Task: estimate the HSE06 (partly with r2SCAN force constants) + T-matrix and Boltzmann transport result for a gallium substitutional on silicon (GaSi) in 4H-silicon carbide (space group P6_3mc) (4H polytype, Si(h) site, q = -1, no phonon-carrier scattering, defect concentration 1×10²⁰ cm⁻³, directionally averaged) (remark: the same calculation in r2SCAN missed its lab check on dopants that give free carriers; the defect's scattering is probably a little low; from a small supercell, whose images affect the defect strongly).
Answer: LTC at room temperature with the defect modelled solely by changes in interatomic force constants 403 W/m·K